First-principles data

Within PET-OMat-S (machine-learned potential), Hf3TiN4Se2 [No. 8] is found to have a polycrystalline transverse sound velocity of 2.868 km/s and an elastic-constant Debye temperature TD of 388.5 K.
Sc3HfTiN4 [C2/m] was studied in MACE-MPA-0 (machine-learned potential), where its ΔEf equals -1.71 eV atom⁻¹.
Within r2SCAN, Ti2TaFe [No. 139] is found to have a density of states within about 0.4 eV of the Fermi energy of 1.016 states/eV per atom, a spin polarization near EF of -2.30 % and a largest local spin magnetic moment μ_spin of 1.399 μ_B.
A (100)-oriented surface of YbNi2P2 [No. 139] (11.5 Å film) was studied in MACE-MPA-0 (machine-learned potential), where its surface energy σ equals 1.37 J/m^2.
A (001)-oriented surface of InGaS2 [No. 15] (11.9 Å film) was studied in PET-OMAD-S (machine-learned potential), where its surface energy σ equals 0.46 J/m^2.
Within r2SCAN+rVV10, a neutral Mn-on-V antisite in V2MnBr6 [C2/m] (27-atom cell) (remark: not the ground state) is found to have an avg. 1NN radial relaxation around the defect (+ outward, − inward) of 0.038 angstrom and a maximum change in position of a host atom of 0.039 angstrom.
A (11-20)-oriented surface of Mg2YCu2Ge2 [No. 166] (8.4 Å film) was studied in PBEsol, where its density of states within about 0.2 eV of the Fermi energy equals 0.269 states/eV per atom.
The neutral Ba vacancy (site 1 of 2) in BaO2 (barium dioxide) [No. 64] (24-atom cell) was studied in TASK, where its computed width of the largest electronic gap close to EF equals 4.143 eV and its computed HOMO-LUMO gap equals 0.195 eV.
Within PET-OMAD-S (machine-learned potential), a (0001)-oriented surface of Ca2RuZn6 [No. 164] (5.8 Å film) is found to have a surface energy σ of 0.89 J/m^2.
A (100)-oriented surface of Zn4STe3 [No. 121] (11.8 Å film) was studied in PBEsol+D3, where its IP equals 4.70 eV.
A (110)-oriented surface of MgHf2Zr [No. 99] (10.9 Å film) was studied in SCAN+rVV10, where its work function Φ equals 3.90 eV.
A freestanding sheet of InGeTe3 [No. 162] (4 layers) was studied in HSE06+D3(BJ) (remark: doubtful), where its CBM effective mass equals 0.45 m0.
Within PBEsol, a (100)-oriented surface of matlockite-type BaFI [No. 129] (11.5 Å film) is found to have an IP of 5.15 eV.
A neutral Cu interstitial in RbAuC2 [P4/mmm] (32-atom cell) was studied in HSE06, where its computed width of the largest electronic gap close to EF equals 2.438 eV and its computed HOMO-LUMO gap equals 0.000 eV.
The neutral Cl self-interstitial in MgMnBi2S4Cl2 [No. 12] (30-atom cell, from the pure elements) was studied in BEEF-vdW (remark: not the ground state; doubtful: it includes the strain energy of another functional's geometry), where its defect formation energy equals 1.11 eV.
Within r2SCAN+SOC, Al3B4N6As [No. 160] is found to have a ΔEf of -0.81 eV atom⁻¹.